First-principles data

- Sr4CoNbO8 (Cmmm): r2SCAN+U average frequency weighted by the Sr partial VDOS 143 cm⁻¹, average frequency weighted by the Co partial VDOS 330 cm⁻¹, average frequency weighted by the Nb partial VDOS 274 cm⁻¹, average frequency weighted by the O partial VDOS 407 cm⁻¹